Computed values

| Crystal | Space group | Case | Theory | Result |
|---|---|---|---|---|
| Li<sub>2</sub>CdSiSe<sub>4</sub> | No. 82 | -2.4% uniaxial strain along [100], other dimensions held | HSE06 hybrid DFT | theoretical bandgap energy 3.51 eV |
| CrB-type NbB | Cmcm | +1.5% shear strain between [001] and [010] | r2SCAN meta-GGA | average nearest-neighbor distance 2.136 Å; minimum first-shell distance around B 1.869 Å; longest B–neighbour distance in the first coordination sphere 1.899 Å |
| CdRuNiPb intermetallic | No. 216 | - | r2SCAN-L | formation enthalpy 0.32 eV atom⁻¹ |
| Nb2FePtSn2 | I-42d | - | r2SCAN+rVV10 | formation enthalpy -0.38 eV atom⁻¹ |